| Compound | Space group | Theory | Result |
|---|---|---|---|
| LiCoAl2 | P4/mmm | GGA-PBE | maximum local magnetic moment 0.59 μ_B; magnetization 0.00 T; absolute spin polarisation at the Fermi level 0.0 %; lowest energy among non-FM spin configurations, referenced to FM -2.1 meV per magnetic atom |
| monoclinic MgMnO2(OH)2 | #14 | r²SCAN+rVV10 | maximum local magnetic moment 2.53 μ_B; magnetization 0.00 T; lowest energy among non-FM spin configurations, referenced to FM -3 meV per magnetic atom |
| rhombohedral NiFeF6 | #148 | r2SCAN meta-GGA | maximum local magnetic moment 3.82 μ_B; magnetization 0.00 T; lowest energy among non-FM spin configurations, referenced to FM -15 meV per magnetic atom |
| monoclinic LiMnTe2 | #7 | r2SCAN meta-GGA | maximum local magnetic moment 4.20 μ_B; magnetization 0.00 T; absolute spin polarisation at the Fermi level 0.0 %; lowest energy among non-FM spin configurations, referenced to FM -12 meV per magnetic atom |